DFT results

Formula; Space group; Case; Functional; Remark; ²⁹Si a_iso [MHz]; A_dip(²⁹Si) (A∥ = A_iso + 2A_dip) [MHz]
diamond cubic silicon; Fd-3m, cubic; In_{Si}-C_{i} complex, charge 0, spin 1/2, about Cs symmetry, nucleus: Si with 4 Si at 2.33 to 2.36 Å, 3.16 Å from the atom with the most spin, mean of 2 alike; PBEsol on HSE06 geometries; "sensitive to the k-mesh; rough, as it's sensitive to the k-mesh; the isotropic part lacks core polarization"; -14.1; -3.06